Computed values

ZB GaAs, chromium interstitial, charge state +1, 5 unpaired electrons | DFT-PBEsol | Cr-As bond length (4 nearest As atoms): 2.54 Å | force constant k of the Cr–As stretch (4 nearest As atoms): 3.8 eV/Å² | Cr-Ga bond length (6 nearest Ga atoms): 2.88 Å | force constant k of the Cr–Ga stretch (6 nearest Ga atoms): 1.0 eV/Å²